Calculated properties

Task: estimate the TASK result for interstitial O near the interface of Al2O3 on cation-terminated In0.5Ga0.5As(001) (3.0 Å into the In0.5Ga0.5As from interface 2, the lower cation-terminated (001) face of In0.5Ga0.5As against Al2O3, bonded to 1 As + 1 Ga at charge 0, bonded to 2 Al + 1 Ga at charge -2) (remark: one site in one model; its depth differs with its charge; the same calculation in HSE06 missed its lab check).
Answer: transition level above valence band of In0.5Ga0.5As (0/-2) 0.67 eV